Calculated properties

| crystal | space group | system | experiment | method | result |
|---|---|---|---|---|---|
| Fe₄CoIn₂ | R-3m | - | - | r2SCAN meta-GGA | ρ 8.62 g cm⁻³; E_hull (compound itself excluded from the hull) 195 meV/atom; cohesive energy per atom 3.91 eV atom⁻¹; DOS(E_F) 0.62 per eV per atom |
| Ti₂Ta₂In | I4/mmm | - | - | r2SCAN meta-GGA | ρ 10.44 g cm⁻³; E_hull (compound itself excluded from the hull) -2 meV/atom; cohesive energy per atom 5.69 eV atom⁻¹; DOS(E_F) 0.91 per eV per atom |
| V₂Si | Pnma | spin-paired calculation | V2Si (phase not stated): density = 5.48 g/cm³ (288 to 298 K) | r2SCAN meta-GGA | ρ 5.47 g cm⁻³; cohesive energy per atom 5.21 eV atom⁻¹; DOS(E_F) 0.44 per eV per atom |
| ScGe | Cmcm | - | - | DFT (PBEsol) | ρ 5.26 g cm⁻³; E_hull (compound itself excluded from the hull) -43 meV/atom; DOS(E_F) 0.50 per eV per atom |
| Hf₃Zr₂Ni₂ | C2/c | - | - | r2SCAN meta-GGA | ρ 10.15 g cm⁻³; E_hull (compound itself excluded from the hull) 73 meV/atom; cohesive energy per atom 5.91 eV atom⁻¹; DOS(E_F) 0.85 per eV per atom |
| K₂Sb₄S₇ | C2/c | - | - | r2SCAN+rVV10 | ρ 3.75 g cm⁻³; E_hull (compound itself excluded from the hull) -5 meV/atom; cohesive energy per atom 3.33 eV atom⁻¹ |
| Ba₆AgO₂ | C2/c | - | - | r2SCAN+rVV10 | ρ 3.98 g cm⁻³; E_hull (compound itself excluded from the hull) 55 meV/atom; cohesive energy per atom 3.73 eV atom⁻¹; DOS(E_F) 0.38 per eV per atom |
| kyawthuite (BiSbO₄) | - | - | - | r2SCAN+rVV10 | ρ 8.48 g cm⁻³; E_hull (compound itself excluded from the hull) -81 meV/atom; cohesive energy per atom 4.38 eV atom⁻¹ |
| La₅Ru₁₉As₁₂ | P-62m | - | - | r2SCAN meta-GGA | ρ 9.66 g cm⁻³; E_hull (compound itself excluded from the hull) 51 meV/atom; cohesive energy per atom 5.42 eV atom⁻¹; DOS(E_F) 0.58 per eV per atom |
| Ag₇ZnCr₈Hf₈S₃₂ | Fmm2 | - | - | r2SCAN meta-GGA | ρ 5.40 g cm⁻³; E_hull (compound itself excluded from the hull) 22 meV/atom; cohesive energy per atom 4.68 eV atom⁻¹; DOS(E_F) 0.20 per eV per atom |
| Ca₁₆Cr₁₅NbO₄₈ | P-1 | - | - | r2SCAN+U | ρ 4.46 g cm⁻³; E_hull (compound itself excluded from the hull) 43 meV/atom |
| ZnAl4As4Se | R3m | - | - | r2SCAN+rVV10 | ρ 4.04 g cm⁻³; E_hull (compound itself excluded from the hull) 3 meV/atom; cohesive energy per atom 3.81 eV atom⁻¹ |